DFT results

Q: What does GGA-PBEsol give for ordered Mg<sub>0.5</sub>Cd<sub>0.25</sub>Hg<sub>0.25</sub>Te [P3m1]?
A: The formation energy is -0.54 eV/atom.

Q: What does GGA-PBEsol give for Cu<sub>3</sub>AgCd<sub>2</sub>Sn<sub>2</sub>Se<sub>8</sub> [C2]?
A: The formation energy is -0.33 eV/atom.

Q: What does PET-OMAD-S (machine-learned potential) give for Ta4AlGe [I422]?
A: The formation energy is -0.29 eV/atom.

Task: estimate the HSE result for MgLaIrGe<sub>2</sub> [I-4m2] (remark: doubtful: it includes the strain energy of another functional's geometry).
Answer: formation energy -0.75 eV/atom

Q: What does GGA-PBEsol give for La<sub>8</sub>PtAu<sub>2</sub> [C2/m]?
A: The formation energy is -0.48 eV/atom.

Q: What does r²SCAN give for LiAuP<sub>2</sub> [C2/m]?
A: The formation energy is -0.40 eV/atom.

Q: What does DFT-LDA give for ordered In<sub>0.6</sub>Al<sub>0.4</sub>Sb [I-4m2] (remark: doubtful: it includes the strain energy of another functional's geometry)?
A: The formation energy is -0.13 eV/atom.

Q: What does DFT-LDA give for Mg<sub>3</sub>Y<sub>3</sub>AgZn<sub>2</sub> [P-62m] (remark: doubtful: it includes the strain energy of another functional's geometry)?
A: The formation energy is -0.27 eV/atom.

Q: What does SOGGA give for Ga<sub>6</sub>As<sub>4</sub>PSb [P1] (remark: doubtful: it includes the strain energy of another functional's geometry)?
A: The formation energy is -0.11 eV/atom.

Task: estimate the HSE result for Ag2CdSnS3Se [Cm].
Answer: formation energy -0.44 eV/atom

Q: What does r2SCAN+D3(BJ) give for a 2D sheet of WMo<sub>2</sub>Se<sub>4</sub>Te<sub>2</sub> [Cm] (number of layers: 1)?
A: The formation energy is -0.44 eV/atom.

Q: What does GGA-PBEsol give for Y<sub>4</sub>RuPt<sub>3</sub> [P4/mmm]?
A: The formation energy is -0.96 eV/atom.

Q: What does r2SCAN+SOC give for Sc<sub>2</sub>PdAu [P4/mmm]?
A: The formation energy is -0.92 eV/atom.

Q: What does SevenNet-l3i5 (machine-learned potential) give for NbW<sub>5</sub>Ga<sub>2</sub> [P-4m2]?
A: The formation energy is -0.02 eV/atom.

Task: estimate the GGA-PBEsol result for Ti3VZnAlC2 [Cm].
Answer: formation energy -0.64 eV/atom

Task: estimate the HSE result for Co4Hf2Si3Ge [Amm2].
Answer: formation energy -0.53 eV/atom

Task: estimate the r2SCAN+D3(BJ)-ATM result for a 2D sheet of ZrSe<sub>2</sub> [R-3m] (number of layers: 1).
Answer: formation energy -1.51 eV/atom

Task: estimate the HSE result for Ca<sub>3</sub>Pd [Pnma] (remark: doubtful: it includes the strain energy of another functional's geometry).
Answer: formation energy -0.46 eV/atom

Task: estimate the r2SCAN+D3(BJ) result for CdHg<sub>2</sub>Se<sub>3</sub> [Cc].
Answer: formation energy -0.40 eV/atom

Task: estimate the GGA-PBEsol result for BaPtAl<sub>2</sub> [Cmcm].
Answer: formation energy -0.77 eV/atom

Task: estimate the GGA-PBEsol result for Rb2Na2Cd2Te3Se [Pm].
Answer: formation energy -0.81 eV/atom

Task: estimate the r²SCAN result for GaInCa₂PN [Imm2, no. 44].
Answer: formation energy -0.73 eV/atom

Task: estimate the HSE result for AgTeF<sub>6</sub> [Fm-3m] (remark: doubtful: it includes the strain energy of another functional's geometry).
Answer: formation energy -1.78 eV/atom

Task: estimate the PET-OMat-S (machine-learned potential) result for a 2D sheet of TaMo<sub>2</sub>S<sub>6</sub> [Cm] (number of layers: 1) (remark: doubtful: it includes the strain energy of another functional's geometry).
Answer: formation energy -0.95 eV/atom